First-principles data

Compound & Space group & Case & Functional & net spin magnetic moment per cell [μ_B] & Maximum spin magnetic moment on a single atom [μ_B] \\
\hline
monoclinic monocalcium aluminate & P2₁/m, #11 & Ag_{Ca}, 1 in every 4 substituted & r²SCAN & 1 & 0.438 \\